Computed values

According to PET-OMAD-S (machine-learned potential), Be [P42/mnm] has an energy relative to hcp of 48.23 meV per atom.
According to SevenNet-l3i5 (machine-learned potential), cubic Co [Fd-3m, #227] has an energy relative to hcp of 155.7 meV per atom.
According to PET-MAD-S 1.6 (machine-learned potential), Pt [Im-3m] has an energy relative to hcp of 39.66 meV per atom.
At the GFN1-xTB (tight binding) level, Ti [Im-3m] shows an energy relative to hcp of 131.9 meV per atom.
According to AM05, Ru [Fm-3m] (remark: doubtful: it includes the strain energy of another functional's geometry) has an energy relative to hcp of 127.8 meV per atom.
According to MACE-MPA-0 (machine-learned potential), Hf [Im-3m] has an energy relative to hcp of 188.7 meV per atom.
According to PBE+D3(BJ), cubic Ag [Fm-3m, #225] (remark: doubtful: it includes the strain energy of another functional's geometry) has an energy relative to hcp of -3.18 meV per atom.
At the DFT-r2SCAN level, Pd [Fm-3m] (remark: doubtful: it includes the strain energy of another functional's geometry) shows an energy relative to hcp of -39.30 meV per atom.
At the rSCAN level, dhcp La (initial symmetry P63/mmc) (remark: doubtful: it includes the strain energy of another functional's geometry) shows an energy relative to hcp of -32.98 meV per atom.
According to r2SCAN+D3(BJ), body-centered cubic Cd (remark: doubtful: it includes the strain energy of another functional's geometry) has an energy relative to hcp of 99.12 meV per atom.
According to EAM (force field), hcp Cu (initial symmetry P-3m1) has an energy relative to hcp of 0.00 meV per atom.